Calculated properties

| Compound | Case | Theory | Remark | Core-level In 3d binding-energy shift (relative to its element's mean in the defect-free film) [eV] |
|---|---|---|---|---|
| a-InGaZnO4 obtained at a quenching rate of 270 K ps⁻¹ | In atom (with a share of the trapped electrons; neighbours O at 2.14, 2.24, 2.25 and 2.48 Å; nearest metal In at 2.86 Å; 1.78 Å from the defect) at an O vacancy holding one H (charge -1; as H on metal; the missing O was bonded to 2 In and 1 Ga; nearest metals In at 1.8 Å, Ga at 2.1 Å, In at 2.4 Å, In at 3.5 Å and Ga at 3.5 Å) | HSE06 ΔSCF on r2SCAN geometries | not checked against measurements; a learned potential made the glass; it may ionize in a larger cell; metals trap two of the electrons, and in HSE06 such forms are almost never as stable as charge +1; without the cell's charged background, about 0.2 eV higher per unit of positive charge | -0.71 |